DFT results

WC predicts that MnCoNi6 [P4/mmm] (+4.5% shear strain between [100] and [001]) has a density of states within about 0.2 eV of the Fermi level of 1.184 states/eV per atom, a spin polarisation near the Fermi level of -62.25 % and a largest spin moment on one atom of 3.292 μB.
PET-OMAD-S (machine-learned potential) predicts that Al2NAs [P3m1] (on the lattice of Al2NP) has a bulk modulus of 130 GPa.
GGA-PBE predicts that CdCoO3 [P4/mmm] (at 2 GPa) has a density of states within about 0.2 eV of the Fermi level of 0.583 states/eV per atom, a spin polarisation near the Fermi level of -72.29 % and a largest spin moment on one atom of 1.630 μB.
RPBE gives a two-dimensional crystal of TiSSe (+1.5% uniaxial strain in its plane, at right angles to a shortest lattice vector) a density of states within about 0.2 eV of the Fermi level of 0.176 states/eV per atom, an energy relative to the unstrained cell of 1.042 meV/atom and a uniaxial stress, positive in tension of 0.911 N/m.
GGA-PBE predicts that Li4AgF5 [R-3m] has a lattice constant a of 2.929 Å, a lattice constant c of 38.76 Å, a density of 3.989 g/cm³, a mean distance to the nearest neighbour of 2.087 Å, a shortest distance from Ag to its first shell of neighbours of 2.505 Å and a longest distance from Ag to its first shell of neighbours of 2.505 Å.
RPBE gives ZrTaSi2 [Pmmm] a volume of 17.2 Å³/atom.
PBE+U predicts that Co3ZnCr2O8 [C2] has a lattice constant a of 10.32 Å, a lattice constant b of 5.963 Å, a lattice constant c of 5.967 Å and a β of the conventional cell of 125.3 °.
r²SCAN predicts that MgMo4Al [C2/m] has an energy of formation of 0.07 eV/atom.
vdW-DF-cx gives Mg4AsI5 [P-62m] a mean electron mass of 0.22 m_e.
GGA-PBEsol predicts that WMoO5 [I4mm] has a density of states within about 0.2 eV of the Fermi level of 0.396 states/eV per atom.
GGA-PBE predicts that ZnHgTe2 [R3m] (+1% biaxial strain in the (0001) plane) has a strain normal to the (0001) plane of -0.657 %.
PET-MAD-S 1.6 (machine-learned potential) predicts that TiNbAlC [P-6m2] has an energy relative to the P-3m1 order with 0% unlike pairs of -28.28 meV/atom.